Compound, Space group, Case, Method, Remark, Result, lab value
MoTiS4, "P-6m2, #187", "ε_[1-100] = -0.5%, uniaxial", rev-vdW-DF2, -, "energy relative to the unstrained cell 0.269 meV/atom; uniaxial stress, positive in tension -0.806 GPa", -
ReNbS4, -, two-dimensional crystal, DFT (r2SCAN), -, computed smallest direct gap 1.724 eV, -
Mg2TiSiO6, R3, -, MACE-MPA-0 (machine-learned potential), -, formation energy -2.96 eV per atom, -
Sn6CoMn2Lu3, "Cmmm, #65", -, DFT (PBE), -, largest spin moment on one atom 2.920 μB, -
SnSiO4, P63mc, -, MACE-MPA-0+D3(BJ) (machine-learned potential), -, formation energy -2.11 eV per atom, -
Al2Ga2InAs5, "Cm, #8", "(001) biaxial strain, ε = -2%", r2SCAN+D3(BJ), -, computed band gap 1.36 eV, -
ZnMg3O4, "R-3m, #166", "ε_[11-20] = -0.5%, uniaxial", DFT (PBE), -, lowest optical phonon at the zone centre (negative if imaginary) 112.1 cm⁻¹, -
Ga4Se3S, -, "two-dimensional crystal, under an in-plane biaxial strain of +0.5%", DFT (PBEsol), doubtful, hole mass (harmonic mean over directions) 2.818 m_e, -
RuNi2Si6, P-3m1, +1.6% biaxial strain in the (0001) plane, DFT (PBEsol), -, strain normal to the (0001) plane -1.082 %, -
TiO2, Fd-3m, "-2.4% uniaxial strain along [001], other dimensions held", DFT (PBE), -, mean distance to the nearest neighbour 1.805 Å; shortest distance from O to its first shell of neighbours 1.805 Å; longest distance from O to its first shell of neighbours 1.805 Å, -
Ni5Pt2Fe, "P4/mmm, #123", -, PET-OMat-S (machine-learned potential), without LO-TO splitting, highest zone-center phonon 246 cm⁻¹, -
rutile-type zinc(II) fluoride, -, "(001) in-plane biaxial strain of +2.4%, no out-of-plane cell relaxation", PET-OMAD-S (machine-learned potential), without LO-TO splitting, highest zone-center phonon 465 cm⁻¹, "unstrained ZnF2 (rutile, P42/mnm): highest zone-centre phonon = 522 cm⁻¹ (single crystal, B2g, Raman)"
Zn2SSe, "P3m1, #156", "(0001) biaxial strain, ε = -3.6%", rVV10, -, hole mass (harmonic mean over directions) 0.338 m_e, -
monoclinic cobalt diarsenide, -, [010]–[001] shear strain: +3%, r2SCAN+rVV10, -, computed band gap 0.22 eV, "unstrained CoAs2 (P21/c): band gap = 0.35 eV (thermal gap, approximate)"
TiZrGe2, "Pmma, #51", -, DFT (PBEsol), -, formation energy -0.60 eV per atom, -
α-TiNBr, Pmmn, +0.75% biaxial strain in the (001) plane, PBE+D3(BJ), without LO-TO splitting, highest zone-center phonon 625 cm⁻¹, -